Simulation summary

formula  space group  system  functional  electronic density of states near the Fermi level (within about 0.4 eV) [states/eV per atom]
Mo2Hf2C3Si  P3m1, no. 156  point defect Fe(Mo) (site 3 of 4), with 25% iron  HSE06  0.277